Simulation summary

Within GGA-PBEsol, a (110)-oriented surface of orthorhombic Cd3 Se2 Te1 in Cmc2_1 (film 4.3 angstroms in thickness) is found to have a conduction band minimum below the vacuum level of 3.6 eV.

Neutral interstitial niobium in orthorhombic Mo1 Nb1 Se8 W2 in Pmm2 (simulation box of 24 atoms) was studied in r2SCAN+rVV10 (remark: doubtful: the cells may differ in a second way, such as a distortion that only some of them made, so their differences needn't come from the stated change), where its electronic density of states near the Fermi level (within about 0.4 eV) equals 0.290 states/eV per atom.

Within MACE-MPA-0 (machine-learned potential), hexagonal Ge1 Mn6 Nd1 Si5 in P6mm is found to have a shear modulus (VRH average) of 74.58 GPa, an E_VRH of 184.3 GPa, a Γ-point frequency of the computational cell's topmost phonon branch of 401.6 cm-1, an alloy formation enthalpy from the P6/mmm parent compounds NdMn6Ge6 and NdMn6Si6 of 10.37 meV per atom, a Hill-averaged Poisson ratio of 0.236 and a polycrystalline longitudinal sound velocity of 5.830 km/s.

Within GGA-PBE, In3Al2GaN6 in Cm is found to have a m_e* of 0.13 m_0.